Computed values

The reaction [C6H5N]H* + Hf(NMe2)4 → [C6H5N]Hf(NMe2)3* + HNMe2 (Hf(NMe2)4 = tetrakis(dimethylamido)hafnium) at a full inhibitor layer of aniline (bound by aniline + OH* → C6H6N* + H2O; 4.9 per nm²) on (0001) facet of wurtzite-type ZnO bearing 5.6 bridging hydroxyl (OH) groups per square nanometer (1.44 nm² periodic slab, gas held at 10 Pa) was studied in transition-state theory on optB88-vdW//r2SCAN+rVV10 (remark: not checked against measurements; from a constrained structure, not a true saddle; the final products' energy is unknown; the polar slab has an unscreened field; with estimated vibrations), where its log10 of net reaction events per site per second at 150 °C, disregarding competing reactions equals -90.1, its log10 of net reaction events per site per second at 250 °C, disregarding competing reactions equals -74.3 and its log10 of net reaction events per site per second at 350 °C, disregarding competing reactions equals -63.6.
Within optB88-vdW//r2SCAN+rVV10, tetrakis(dimethylamido)hafnium adsorbed on a full inhibitor layer of (dimethylamino)trimethylsilane (bound by SiMe3(NMe2) → SiC3H9* + C2H6N*; 1.1 per nm²) on Mo(110), with half a layer of O in threefold hollows (2×1) (1.82 nm² cell) (remark: not checked against measurements; it binds more strongly between the inhibitors) is found to have an energy change on adsorption of the intact molecule (negative if bound) of -1.05 eV.
Within transition-state theory on optB88-vdW//r2SCAN+rVV10, the reaction O-H* + Cu(dmap)2 → O-Cu(dmap)* + Hdmap (Cu(dmap)2 = bis(1-dimethylamino-2-propoxo)copper) at a full inhibitor layer of (dimethylamino)trimethylsilane (bound by SiMe3(NMe2) + H* → SiC3H9* + C2H7N; 2.8 per nm²) on amorphous SiO₂ surface with an OH density of 4.1 nm⁻² (1.45 nm² periodic slab, gas held at 10 Pa) (remark: not checked against measurements; one patch of a glass that a learned potential made; the slab has a lower form; with estimated vibrations) is found to have a log10(k_rev/s⁻¹) at 250 °C of 8.5 and a log10 of the probability of reaction per gas-surface collision at 250 °C of -19.0.
The reaction Ge-H* + Si3H8 → Ge-SiH2(SiH3)* + SiH4 on (2×1)-reconstructed Si₀.₅Ge₀.₅(100) with each dimer atom capped by one H (1.22 nm² periodic slab, gas held at 10 Pa) was studied in transition-state theory on ωB97M-V//r2SCAN+rVV10 (remark: r2SCAN+rVV10 missed its lab check on sticking probabilities; one random arrangement of the alloy; with estimated vibrations), where its log10 of net reaction events per site per second at 150 °C, disregarding competing reactions equals -21.5, its log10 of net reaction events per site per second at 250 °C, disregarding competing reactions equals -17.5, its log10 of net reaction events per site per second at 350 °C, disregarding competing reactions equals -14.7 and its log10 of net reaction events per site per second at 450 °C, disregarding competing reactions equals -12.7.